Computed values

surface-hydroxylated bixbyite-structured In2O3(111) bearing 3.4 bridge-bonded OH per nm², surface In atom (bonded to 5 O; 1.5 Å below the adsorbate-free surface's top heavy atom) beside reacted Hf(NEtMe)4 (turned into C12H33HfN4 (with H from the slab, on O)), surface concentration Γ = 0.56 nm⁻²
functional: PBEsol ΔSCF on r²SCAN+rVV10 geometries
remark: its lab check passed, but had no case like this; its calibration, in a metal, may not carry over; other products may be lower; less sure, as electrons probably drifted into a level that the hole pulls down
In 3d5/2 binding energy (referenced to the vacuum level of the adsorbate-free surface, calibrated to one measured line): 448.58 eV